## bare InP(110), surface In atom (bonded to 3 P, and to O of the adsorbate; 0.4 Å below the adsorbate-free surface's top heavy atom) beside intact adsorbed RuO4, coverage 0.68 per nm²
r2SCAN ΔSCF on r2SCAN+rVV10 geometries results
remark: its lab check passed, but had no case like this; partly dissociated, with a bond stretched by over 18%; its calibration, in a metal, may not carry over; at best metastable, as a reacted form is lower
core-level In 3d5/2 binding energy (from the vacuum level of the adsorbate-free surface, calibrated to one measured line): 449.03 eV

## bare bixbyite In2O3(111), surface In atom (bonded to 5 O, and to F of the adsorbate; 1.0 Å below the adsorbate-free surface's top heavy atom; one of 2 alike) beside intact adsorbed MoF6, coverage 0.56 per nm²
PBEsol ΔSCF on r2SCAN+rVV10 geometries results
remark: its lab check passed, but had no case like this; partly dissociated, with a bond stretched by over 18%; its calibration, in a metal, may not carry over; at best metastable, as a reacted form is lower; a bond of the surface opens
core-level In 3d5/2 binding energy (from the vacuum level of the adsorbate-free surface, calibrated to one measured line): 449.42 eV